Simulation summary

formula	space group	theory	result	experimental value
KAcO2	P63/mmc	r2SCAN meta-GGA	E$_{form}$ -2.76 eV/atom	-
monoclinic WSb$_2$O$_6$	P2$_1$	at 0 K, r²SCAN	largest linear electro-optic coefficient at constant strain 12.91 pm/V; clamped n³r along the optimal direction 149.1 pm/V; maximum clamped n³r/ε (ε along the applied field) 6.86 pm/V	-
B4 MgS	-	r2SCAN meta-GGA	density 2.06 g/cm^3; energy relative to competing phases 24 meV/atom	MgS (Fm-3m): density = 2.68 g/cm³ (pycnometry)
tetragonal CaMg$_2$Cd$_2$	P4/mbm	r2SCAN meta-GGA	calculated bandgap energy 0.00 eV	-
orthorhombic NaSbBr$_2$F$_2$	Cmm2	r2SCAN meta-GGA	density 3.72 g/cm^3; energy relative to competing phases 86 meV/atom; cohesive energy per atom 3.13 eV/atom	-
cubic TaOsSb	F$\bar{4}$3m	r²SCAN, fully quasi-harmonic	mean linear thermal expansion coefficient at 300 K within the full quasi-harmonic approximation (r2SCAN) 5.4 ppm/°C	-
monoclinic LiWO$_3$F	C2/m	HSE06 hybrid DFT	calculated direct gap E$_g$^dir 5.53 eV	-
triclinic Zr$_{14}$CoNi$_2$Cu$_{17}$	P1	r2SCAN meta-GGA	transport spin polarization (negative if minority spins dominate) -12 %; smallest principal plasma frequency 1.13 eV; maximum directional plasma frequency ω$_p$,max 1.44 eV; ρλ product 38.7 10⁻¹⁶ Ω m²; ρλ figure of merit along the optimum axis 32.1 10⁻¹⁶ Ω m²; (ρλ)_max (worst axis) 47.7 10⁻¹⁶ Ω m²	-
monoclinic La$_2$MgTiO$_6$	P2$_1$/m	HSE06 hybrid DFT	calculated direct gap E$_g$^dir 4.55 eV	-
GaZr2GeTe2	P-4m2	r²SCAN+rVV10	density 7.46 g/cm^3; energy relative to competing phases 8 meV/atom; cohesive energy per atom 4.89 eV/atom; electronic DOS g(E$_F$) 0.19 per eV per atom	-
tetragonal NH$_4$IBr$_2$	P$\bar{4}$2m	HSE06+D3	calculated direct gap E$_g$^dir 2.07 eV; density 3.17 g/cm^3; energy relative to competing phases 15 meV/atom	-
rhombohedral Sc$_3$Al$_2$C$_2$PO$_2$	R$\bar{3}$m	r2SCAN meta-GGA	density 3.56 g/cm^3; cohesive energy per atom 6.15 eV/atom; electronic DOS g(E$_F$) 0.086 per eV per atom	-